First-principles data

cubic LiCuTe (F-43m); DD-r²SCANH with spin-orbit coupling; calculated band gap 2.2 eV
monoclinic V3Ge5As(20-1) surface (C2); r2SCAN; work function 4.5 eV